Computed values

Calculations on calcia (Fm$\bar{3}$m) (in tension along [110], other stresses relaxed) with RPBE (remark: not checked against measurements; in r2SCAN an instability sets in before the peak) yield an engineering tensile strain at peak stress of 27.5 %.
With RPBE, we obtain for an ordered alloy with B substituting for 1 of 8 Ga atoms in gallium(III) arsenide (F$\bar{4}$3m) (neutral Ga7BAs8 cell of symmetry F-43m, in tension along [111], other stresses relaxed) (remark: not checked against measurements; the structure may change to another form before the highest stress; the functionals may not fail in the same way; earlier instabilities weren't tested) an engineering tensile strain at peak stress of 17.3 % and a Δσ$_{ideal}$/σ$_{ideal}$(pure host) of -16.7 %.
With PBEsol, we obtain for titanium monoaluminide (P4/mmm) (L10 structure, in tension along [100], other stresses relaxed) (remark: not checked against measurements; in r2SCAN an instability sets in before the peak) an engineering tensile strain at peak stress of 17.5 %.
Calculations on scandium trialuminide (Pm$\bar{3}$m) (L12 structure, in tension along [221], other stresses relaxed) with RPBE (remark: not checked against measurements) yield an engineering tensile strain at peak stress of 17.5 %.
With RPBE, we obtain for carborundum (P6$_{3}$mc) (6H polytype, in tension along [2-1-10], other stresses relaxed) (remark: not checked against measurements) an engineering tensile strain at peak stress of 27.5 %.
Calculations on zirconium mononitride (Fm$\bar{3}$m) (in tension along [110], other stresses relaxed) with RPBE (remark: not checked against measurements; in r2SCAN an instability sets in before the peak) yield an engineering tensile strain at peak stress of 30 %.
Calculations on ruthenium metal (P6$_{3}$/mmc) (in tension along [2-1-13], other stresses relaxed) with r2SCAN (remark: not checked against measurements; in r2SCAN an instability sets in before the peak) yield an engineering tensile strain at peak stress of 11.1 %.
With PBEsol, we obtain for TiSi2 (P6222) (C40 structure, in tension along [2-1-10], other stresses relaxed) (remark: not checked against measurements) an engineering tensile strain at peak stress of 16.1 %.
Calculations on Y2O3 (Ia-3) (bixbyite-type structure, in tension along [110], other stresses relaxed) with RPBE (remark: not checked against measurements) yield an engineering tensile strain at peak stress of 15 %.
Calculations on HfSi2 (Cmcm) (C49 structure, axes c < a < b, in tension along [100], other stresses relaxed) with PBEsol (remark: not checked against measurements; in r2SCAN an instability sets in before the peak) yield an engineering tensile strain at peak stress of 20 %.